compound & case & functional & remark & Arrhenius activation energy of the reaction from the adsorbed state at 250 °C [eV] & log10[k(250 °C)/s⁻¹] for the adsorbed precursor state reacting & decadic logarithm of the reverse reaction rate constant, k in s⁻¹, at 250 °C & Ea for desorption of the gaseous product (Arrhenius, 250 °C) [eV] & log10 of the desorption rate constant of the gaseous product in s⁻¹ at 250 °C & log10 of the reaction probability at 250 °C \\
\hline
amorphous SiO₂ with 4.1 OH/nm² & reaction CH3O3S* + H2 → MeSO3H + H* at a full inhibitor layer of methanesulfonic acid (bound by MeSO3H + OH* → CH3SO3* + H2O; 3.4 per nm²), lateral cell area 1.45 nm², under 10 Pa of gas & transition-state theory on ωB97M-V//r²SCAN+rVV10 & r2SCAN+rVV10 missed its lab check on layers' densities and losses; one patch of a glass that a learned potential made; the slab has a lower form & 1.91 & -8.5 & 0.7 & 0.66 & 10.4 & -21.0 \\